Formula  Method  Energy at the step's foot relative to the terrace [eV]
single Mn adatom at a close-packed step of Ni(100)  RPBE  -0.427